DFT results

## In₂Ga₃P₂Sb₃ (R3m)
PET-OMAD-S (machine-learned potential) results
lowest optical phonon at the zone centre (negative if imaginary): 28.29 cm⁻¹
mean lattice thermal conductivity at 300 K: 6.745 W/(m K)
lattice thermal conductivity across the c axis at 300 K: 7.939 W/(m K)
lattice thermal conductivity along the c axis at 300 K: 4.358 W/(m K)
mean lattice thermal conductivity at 300 K with a single isotope of each element: 6.804 W/(m K)

## Cd₄SSe₂Te (R3m)
PET-OMat-S (machine-learned potential) results
lowest optical phonon at the zone centre (negative if imaginary): 23.32 cm⁻¹

## CsGaS₂-mC16
PBEsol results
lowest optical phonon at the zone centre (negative if imaginary): 30.23 cm⁻¹
mean electronic relative permittivity: 3.945
long-wavelength refractive index (mean over directions): 1.986

## Al3AsSb2 (P3m1), at 2 GPa
PBEsol results
lowest optical phonon at the zone centre (negative if imaginary): 41.48 cm⁻¹
mean lattice thermal conductivity at 300 K: 25.13 W/(m K)
lattice thermal conductivity across the c axis at 300 K: 26.61 W/(m K)
lattice thermal conductivity along the c axis at 300 K: 22.18 W/(m K)
mean lattice thermal conductivity at 300 K with a single isotope of each element: 25.48 W/(m K)

## Ba₂CuTeO₆ (I4/mmm)
PBEsol results
lowest optical phonon at the zone centre (negative if imaginary): 65.80 cm⁻¹

## SrInClBr₂ (P2₁/m), (001) in-plane biaxial strain of +2.4%
r2SCAN results
lowest optical phonon at the zone centre (negative if imaginary): 27.54 cm⁻¹
mean electronic relative permittivity: 3.473
long-wavelength refractive index (mean over directions): 1.864

## NiPSe₃ (C2/m), (001) in-plane biaxial strain of +2.4%
rVV10 results
remark: not the ground state
lowest optical phonon at the zone centre (negative if imaginary): 66.10 cm⁻¹

## Lu₂CuAu (Fm3̄m), at the lattice parameters of Y₂CuAu
r2SCAN results
lowest optical phonon at the zone centre (negative if imaginary): 52.66 cm⁻¹

## InAl₃P₃Sb (Pmm2), (001) in-plane biaxial strain of +3%
HSE06 results
lowest optical phonon at the zone centre (negative if imaginary): 69.49 cm⁻¹

## YSc3In4 (I4/mmm)
SevenNet-l3i5 (machine-learned potential) results
lowest optical phonon at the zone centre (negative if imaginary): -25.51 cm⁻¹

## gamma-GaSe, [112̄0], [11̄00] shear strain component = +4.5%
PET-OMAD-S+D3(BJ) (machine-learned potential) results
lowest optical phonon at the zone centre (negative if imaginary): 49.91 cm⁻¹

## EuCuSF (P4/nmm)
PBEsol results
lowest optical phonon at the zone centre (negative if imaginary): 73.65 cm⁻¹

## Mg₃Zn₄S₇ (R3m)
PET-OMat-S (machine-learned potential) results
lowest optical phonon at the zone centre (negative if imaginary): 35.67 cm⁻¹
mean lattice thermal conductivity at 300 K: 13.58 W/(m K)
lattice thermal conductivity across the c axis at 300 K: 15.05 W/(m K)
lattice thermal conductivity along the c axis at 300 K: 10.64 W/(m K)
mean lattice thermal conductivity at 300 K with a single isotope of each element: 14.07 W/(m K)

## trigonal Se, +0.75% uniaxial strain parallel to [11̄00]
MACE-MPA-0+D3(BJ) (machine-learned potential) results
lowest optical phonon at the zone centre (negative if imaginary): 83.77 cm⁻¹

## Mg₂Zr₂Al (I4/mmm)
HSE06 results
lowest optical phonon at the zone centre (negative if imaginary): 104.6 cm⁻¹

## MgY₃O (Pm3̄m)
PBEsol results
lowest optical phonon at the zone centre (negative if imaginary): 128.8 cm⁻¹

## CdZn₄O₅ (I4̄m2)
r2SCAN results
lowest optical phonon at the zone centre (negative if imaginary): 56.80 cm⁻¹

## Sr₂AuN (R3̄m)
MACE-MPA-0 (machine-learned potential) results
lowest optical phonon at the zone centre (negative if imaginary): 64.21 cm⁻¹

## LiAlS2 (R-3m)
HSE06 results
lowest optical phonon at the zone centre (negative if imaginary): -146.2 cm⁻¹

## Li2InBS4 (I-4)
PBEsol results
lowest optical phonon at the zone centre (negative if imaginary): 106.2 cm⁻¹

## Ti₂AgAl₃ (Cmmm), +1.5% biaxial (010) strain at constant perpendicular cell length
PET-OMat-S (machine-learned potential) results
lowest optical phonon at the zone centre (negative if imaginary): 84.98 cm⁻¹

## KMgSb (P63/mmc)
PBEsol results
remark: doubtful: two programs disagree under PBEsol
lowest optical phonon at the zone centre (negative if imaginary): 27.75 cm⁻¹

## In₅GaAs₂Sb₄ (C2), (001) in-plane biaxial strain of +4.5%
PET-OMAD-S (machine-learned potential) results
lowest optical phonon at the zone centre (negative if imaginary): 39.83 cm⁻¹

## ZrZnPb₂ (P4/mmm), pressurized to 1.5 GPa
PBEsol results
lowest optical phonon at the zone centre (negative if imaginary): 57.38 cm⁻¹

## 2H delafossite AgAlO₂, +3% strain along [0001], no Poisson relaxation
PBEsol results
lowest optical phonon at the zone centre (negative if imaginary): 60.16 cm⁻¹
mean electronic relative permittivity: 6.100
long-wavelength refractive index (mean over directions): 2.470
birefringence (extraordinary less ordinary index): -0.054

## YNiInSi₂ (I4̄m2)
HSE06 results
lowest optical phonon at the zone centre (negative if imaginary): 83.04 cm⁻¹

## Ga₂Te₃ (I4₁md)
r2SCAN results
lowest optical phonon at the zone centre (negative if imaginary): 33.53 cm⁻¹

## KCd2InSe4 (I-42m)
WC results
remark: doubtful: it relaxed to a cell whose proportions differ from the given one's by over 8%
lowest optical phonon at the zone centre (negative if imaginary): 33.58 cm⁻¹

## HfRuIrAl (F4̄3m), +2% uniaxial strain parallel to [111]
vdW-DF2 results
lowest optical phonon at the zone centre (negative if imaginary): 143.9 cm⁻¹

## Ba₂HfTaO₆ (P4/mmm)
PBEsol results
lowest optical phonon at the zone centre (negative if imaginary): 84.74 cm⁻¹
resistivity from phonons at 300 K (in the basal plane): 20.26 μΩ cm
resistivity from phonons at 300 K (along c): 18.62 μΩ cm
electron-phonon coupling constant λ: 0.229
electrons' mean free path at 300 K: 11.68 nm

## GaAlP₂ (Pmm2)
PBEsol results
lowest optical phonon at the zone centre (negative if imaginary): 78.04 cm⁻¹
mean lattice thermal conductivity at 300 K: 35.77 W/(m K)
mean lattice thermal conductivity at 300 K with a single isotope of each element: 36.65 W/(m K)

## MnPt (Pmma)
PBEsol results
remark: not the ground state
lowest optical phonon at the zone centre (negative if imaginary): 31.22 cm⁻¹